MN15 predicts that NaAgYInI6 (space group R3) (+2% biaxial strain in the (0001) plane) has a calculated band gap of 4.66 eV.

MS2 gives ordered MgTe₀.₂₅Se₀.₇₅ (space group No. 186) a calculated band gap of 3.13 eV.

DFT-LDA predicts that Si₂CGe (space group No. 31) has a calculated band gap of 0.00 eV.

HSE06 hybrid DFT predicts that Zr₃S₄Te₂ (space group No. 164) (-1% biaxial strain in the (0001) plane) has a calculated band gap of 0.00 eV.

HSE06 hybrid DFT predicts that VMoN (space group P4/nmm) (on the lattice of NbMoN) has a calculated band gap of 0.00 eV.

HSE06 hybrid DFT gives SnAlMn (space group No. 62) a calculated band gap of 1.82 eV.

HSE06 hybrid DFT predicts that SnCuLiMgSe₄ (space group No. 82) has a calculated band gap of 1.75 eV.

HSE06 hybrid DFT predicts that BeCN2 (space group I-4m2) (at 2.5 GPa) has a calculated band gap of 5.00 eV.

HSE06 hybrid DFT predicts that HfAu3S4 (space group P-43m) has a calculated band gap of 0.00 eV.

r2SCAN meta-GGA predicts that Mg₂SrAs₂ (space group No. 139) has a calculated band gap of 0.89 eV.

HSE06 hybrid DFT predicts that In₃P₂Bi (space group No. 119) has a calculated band gap of 0.00 eV.

HISS gives Al₂Rh₃Fe (space group No. 123) (-1.5% uniaxial strain along [100]) a calculated band gap of 0.00 eV.